crystal; method; remark; effective work function [eV]
IrTi/amorphous HfO2; r²SCAN; "a learned potential made the glass; this method failed a lab check: effective work function on HfO₂"; 3.881
crystalline Zr3WN4/amorphous Al2O3, with 2 interfacial O atoms per nm²; r²SCAN; "a learned potential made the glass; this method failed its lab check"; 3.726